Calculated properties

[PBEsol on r2SCAN geometries] SiC in P63mc, I3 (T2) stacking fault on (0001): fault-induced potential step ΔV (electron potential energy), crossing towards the cation face = -0.250 eV